First-principles data

Compound & System & Theory & Remark & Result \\
\hline
substitutional F at the O site in a-InGaZnO with In:Ga:Zn = 2:1:3 & site-averaged value & DD-PBE0 + transition-state theory with r2SCAN prefactors & a learned potential made the glass; not checked against measurements; a lower hop is often missed; one hop doesn't show how mobile it is & log10 of the lowest-barrier hop's rate per second (charge +1, F moves to another place, at 100 °C) -12.9; log10 of the lowest-barrier hop's rate per second (charge +1, F moves to another place, at 250 °C) -5.6; log10 of the lowest-barrier hop's rate per second (charge +1, F moves to another place, at 400 °C) -1.6 \\
Cl on O's site in amorphous In-Ga-Zn oxide (In:Ga:Zn = 5:1:3) & mean over sites & HISS + transition-state theory with r2SCAN prefactors & a learned potential made the glass; not checked against measurements; a lower hop is often missed; one hop doesn't show how mobile it is & log10 of the lowest-barrier hop's rate per second (charge +1, Cl moves to another place, at 100 °C) -4.4; log10 of the lowest-barrier hop's rate per second (charge +1, Cl moves to another place, at 250 °C) 0.6; log10 of the lowest-barrier hop's rate per second (charge +1, Cl moves to another place, at 400 °C) 3.3 \\
amorphous InGaZnO$_4$ containing an Cl_i defect & site-averaged value & DD-PBE0 + transition-state theory with r2SCAN prefactors & a learned potential made the glass; not checked against measurements; a lower hop is often missed; one hop doesn't show how mobile it is & log10 of the lowest-barrier hop's rate per second (charge -1, Cl moves to another place, at 100 °C) -3.8; log10 of the lowest-barrier hop's rate per second (charge -1, Cl moves to another place, at 250 °C) 1.0; log10 of the lowest-barrier hop's rate per second (charge -1, Cl moves to another place, at 400 °C) 3.6 \\
F_i defect in amorphous In-Ga-Zn oxide, cation ratio In:Ga:Zn = 1:1:2 & site-averaged value & HISS + transition-state theory with r2SCAN prefactors & a learned potential made the glass; not checked against measurements; a lower hop is often missed; one hop doesn't show how mobile it is & log10 of the lowest-barrier hop's rate per second (charge -1, F moves to another place, at 100 °C) -2.4; log10 of the lowest-barrier hop's rate per second (charge -1, F moves to another place, at 250 °C) 2.0; log10 of the lowest-barrier hop's rate per second (charge -1, F moves to another place, at 400 °C) 4.4 \\
V_O in a-In-Ga-Zn-O (In:Ga:Zn = 1:2:1) & site-averaged value & DD-PBE0 + transition-state theory with r2SCAN prefactors & a learned potential made the glass; not checked against measurements; in r2SCAN it would probably ionise first at most sites; a larger cell would probably lower r2SCAN's barrier at most sites & log10 of the lowest-barrier hop's rate per second (charge 0, the vacancy moves, at 100 °C) -11.7; log10 of the lowest-barrier hop's rate per second (charge 0, the vacancy moves, at 250 °C) -4.4; log10 of the lowest-barrier hop's rate per second (charge 0, the vacancy moves, at 400 °C) -0.3 \\
an interstitial O2 molecule in amorphous Ga-Zn oxide (Ga:Zn = 1:1) & mean over sites beside voids & HISS + transition-state theory with r2SCAN prefactors & a learned potential made the glass; not checked against measurements; it may sooner change its charge at most sites; a lower hop is often missed; one hop doesn't show how mobile it is & log10 of the lowest-barrier hop's rate per second (charge 0, O2 moves to another place, at 100 °C) -5.5; log10 of the lowest-barrier hop's rate per second (charge 0, O2 moves to another place, at 250 °C) -0.4; log10 of the lowest-barrier hop's rate per second (charge 0, O2 moves to another place, at 400 °C) 2.4 \\
V_O filled by one H in amorphous In-Sb-O, In:Sb = 5:1 & site-averaged value & HSE06 + transition-state theory with r2SCAN prefactors & a learned potential made the glass; not checked against measurements; in r2SCAN it would probably ionise first at some sites & log10 of the lowest-barrier hop's rate per second (charge +1, H moves among the metals, at 100 °C) -9.6; log10 of the lowest-barrier hop's rate per second (charge +1, H moves among the metals, at 250 °C) -3.0; log10 of the lowest-barrier hop's rate per second (charge +1, H moves among the metals, at 400 °C) 0.7 \\